Calculated properties

EtOH adsorbed on a free monolayer of MoS2, with one top S in 16 missing (non-dissociative adsorption, θ = 0.72 nm⁻²) was studied in r2SCAN+rVV10, where its d_min(H_ads···S_surf), nonbonded equals 2.79 Å.